Calculated properties

In2Ga2SSe3 (space group Pm), -1.2% biaxial strain in the (001) plane; HSE06+D3; calculated band gap: 1.84 eV
CuScTe2 (space group Pm), on the lattice of CuAlTe2; HSE06+D3(BJ); calculated band gap: 1.71 eV
lutetium oxyselenide (space group P-3m1); HSEsol; calculated band gap: 2.91 eV
Ba4Ga2GeIr4Si (space group I4mm); DFT-r2SCAN; calculated band gap: 0.00 eV
Hf3PtSe8 (space group P-1), P-1 order; HSE06+D3(BJ); calculated band gap: 0.79 eV
C15H10O2 (space group P-1), at 1 GPa; HSE06+D3(BJ); calculated band gap: 2.42 eV
Ti2Pd2SiGe (space group P21/m), at 8 GPa; DFT-PBEsol; calculated band gap: 0.00 eV
ZrTiIr4Cu2 (space group P4/mmm), at 6 GPa; DFT-PBEsol; calculated band gap: 0.00 eV